r²SCAN+D4 gives neutral Li in an interstitial position (Li<sub>i</sub>) in Al<sub>2</sub>BInN<sub>4</sub> (space group P-42m) (64-atom cell, from the pure elements) a formation energy of 1.24 eV.